Computed values

Hf7Ge2N10 in P-3m1 by DFT (r2SCAN) => width of the clear window above the lowest plasmon 0.27 eV, width of the hyperbolic range of photon energy 0.42 eV, chroma C* 45, lightness L* 93, redness a* -5, yellowness b* 45
purple plague (AuAl2) by DFT (r2SCAN) => width of the clear window above the lowest plasmon 0.00 eV, width of the hyperbolic range of photon energy 0.00 eV, lightness L* 65, yellowness b* 5, least plasma energy over polarisations 7.72 eV, ratio of the second-greatest to the greatest of the three principal plasma energies 1
CuZnSe2 in I-42d, #122 by DFT (r2SCAN) => width of the clear window above the lowest plasmon 0.12 eV, width of the hyperbolic range of photon energy 0.00 eV, chroma C* 22, lightness L* 30, redness a* 18, yellowness b* -13
osbornite (TiN) by DFT (r2SCAN) => width of the clear window above the lowest plasmon 0.00 eV, width of the hyperbolic range of photon energy 0.00 eV, chroma C* 54, lightness L* 87, redness a* -3, yellowness b* 54
CaLaC4 in P4/mmm by DFT (r2SCAN) => width of the clear window above the lowest plasmon 0.98 eV, width of the hyperbolic range of photon energy 0.00 eV, chroma C* 56, lightness L* 38, redness a* 55, yellowness b* 10
ScNb3O8 in P-4m2, #115 by DFT (r2SCAN) => width of the clear window above the lowest plasmon 1.89 eV, width of the hyperbolic range of photon energy 0.89 eV, chroma C* 9, lightness L* 45, redness a* -3, yellowness b* -9
Sr2Te5F2 in Cmcm by DFT (r2SCAN) => width of the clear window above the lowest plasmon 0.00 eV, width of the hyperbolic range of photon energy 3.44 eV, chroma C* 1, lightness L* 86, redness a* 0.00, yellowness b* 1
Cs5RbO in Immm by DFT (r2SCAN) => width of the clear window above the lowest plasmon 9.25 eV, width of the hyperbolic range of photon energy 0.00 eV, chroma C* 48, lightness L* 51, redness a* 17, yellowness b* 45
Sr3NdO4 in Pm-3m by r²SCAN+rVV10 => width of the clear window above the lowest plasmon 2.71 eV, width of the hyperbolic range of photon energy 0.00 eV, chroma C* 69, lightness L* 46, redness a* 38, yellowness b* 57